1. In3BiSSeTe4 (Cm): r2SCAN (remark: doubtful: it includes the strain energy of another functional's geometry) alloy formation enthalpy from the Cm parent compounds In4SSeTe4 and Bi4SSeTe4 4.235 meV atom⁻¹
2. β-PbO (Pbcm), Ir substituting for Pb, 1 in 16: LDA total spin moment ms of the cell 1 μB, largest local magnetic moment (spin contribution) 0.650 μB